Crystal & System & Functional & Remark & Result \\
\hline
NaTaO$_3$ (perovskite) & monodomain P21/c phase under (111) epitaxial strain of -2%, referred to pseudocubic axes a ≤ b ≤ c, fixed-strain response at 0 K & PBEsol & the same calculation in r2SCAN+rVV10 missed its lab check; the soft mode is very sensitive to the pseudopotentials & lowest principal static permittivity 90.2; middle principal static permittivity 96.1; highest principal static permittivity 149 \\
SrTiO$_3$–SrZrO$_3$ perovskite superlattice with (001) orientation & 2 and 2 cation planes in turn, stress-free, space group Pmc21, pseudocubic axes a ≤ b, single domain at 0 K and fixed strain & PBEsol & the same calculation in r2SCAN+rVV10 missed its lab check; the cell is polar, so this may be a frozen ferroelectric's response; omits the quantum motion that keeps real SrTiO3 non-polar & lowest principal static permittivity 33.6; middle principal static permittivity 40.5; highest principal static permittivity 56.3 \\
rutile cell of 16 TiO$_2$ formula units with 1 Ti replaced with Pb and 2 H inserted interstitially & stress-free P1 phase, most stable arrangement tested, ideal rutile frame with a ≤ b, single-domain state at fixed strain and 0 K & LDA & the same calculation in r2SCAN+rVV10 missed its lab check; the rutile cell can't hold a distortion that may lower it; the gap is narrow, which makes responses unsure; undoped rutile TiO2 comes out much too soft & lowest principal static permittivity 95.6; middle principal static permittivity 103; highest principal static permittivity 152 \\
K-doped perovskite BaTiO$_3$ with 1 V_O (2 K_Ba per 8 f.u.) & stress-free monoclinic cell (Cm), most stable ordering examined, a ≤ b ≤ c in pseudocubic notation, constant-strain values for one domain at 0 K & PBEsol & the same calculation in r2SCAN+rVV10 missed its lab check; the cell is polar, so this may be a frozen ferroelectric's response & lowest principal static permittivity 23.4; middle principal static permittivity 48.6; highest principal static permittivity 66.4 \\
BaTiO$_3$-based perovskite alloy with 1 Y on the Ti sublattice and 1 F on the O sublattice per 8 formula units & 0 K clamped monodomain response, lowest-energy atomic arrangement found, zero-stress geometry in P1, axes a$_{pc}$ ≤ b$_{pc}$ ≤ c$_{pc}$ & LDA & the same calculation in r2SCAN+rVV10 missed its lab check; the cell is polar, so this may be a frozen ferroelectric's response & lowest principal static permittivity 28.6; highest principal static permittivity 57.8 \\
BaTiO$_3$–BaZrO$_3$ perovskite superlattice with (111) orientation & single R-3m domain at 0 K, 2 then 2 cation planes repeated, cell clamped at its stress-free dimensions, pseudocubic axes c ≥ b ≥ a & LDA & the same calculation in r2SCAN+rVV10 missed its lab check; functionals disagree on whether it's polar & lowest principal static permittivity 125; middle principal static permittivity 520; highest principal static permittivity 520 \\
SrZrO$_3$ (perovskite, 8 f.u.) with 1 Ga-for-Zr and 1 Ta-for-Zr substitutions & minimum-energy arrangement found, unstressed, SG P-1, axes of the pseudocubic cell labeled a ≤ b ≤ c, single domain, T = 0 K, fixed strain & PBEsol & the same calculation in r2SCAN+rVV10 missed its lab check & lowest principal static permittivity 33.2; middle principal static permittivity 37.5; highest principal static permittivity 50.3 \\
anatase-based superlattice with TiO$_2$ and SiO$_2$ layers parallel to the (100) plane & 2 and 1 cation planes in turn, stress-free, space group P1, the ideal anatase cell's axes, single domain at 0 K and fixed strain & r2SCAN+rVV10 with PBEsol's Born charges and ε∞ & this method missed its lab check & lowest principal static permittivity 20.6; middle principal static permittivity 26.7; highest principal static permittivity 34.5 \\